Q: What does DD-RSH-CAM give for the point defect Bi_Se in ordered Mg0.5Zn0.5Se (space group P-4m2) (ordered phase of the alloy) (remark: spin-orbit coupling matters here, and is left out; this method missed its lab check)?
A: The (3+/+) charge transition level above the VBM is 0.83 eV, the (3+/+) charge transition level below the CBM is 2.93 eV, the (+/0) charge transition level above the VBM is 1.47 eV, the (+/0) charge transition level below the CBM is 2.29 eV, the (0/-) charge transition level above the VBM is 2.20 eV and the (0/-) charge transition level below the CBM is 1.55 eV.

Q: What does HSE06 give for the point defect B_Se in cristobalite-like germanium(IV) selenide (space group I-42d) (remark: a charge may not be stable; the host's gap may be too narrow)?
A: The (-/2-) charge transition level above the VBM is 2.01 eV, the (-/2-) charge transition level below the CBM is 0.44 eV, the (2-/3-) charge transition level above the VBM is 2.07 eV and the (2-/3-) charge transition level below the CBM is 0.37 eV.